Computed values

CaAu2GaGe(1 0 0) slab (space group P4/nmm), 6.4 Å film / HSE (remark: doubtful: it includes the strain energy of another functional's geometry) / surface energy 0.86 J/m2
CrSeI (space group Pmmn), freestanding sheet, 1 layer / rVV10 / ionization potential 5.61 eV
PdNi3 (space group P4/mmm), (110) surface, 5.5 Å film / mBEEF (remark: doubtful: it includes the strain energy of another functional's geometry) / surface energy 1.86 J/m2
FeAl (space group Pm-3m), Hg substituting for Al, 25% Hg / r²SCAN / net spin moment of the cell 9.372 μB / largest spin moment on one atom 2.547 μB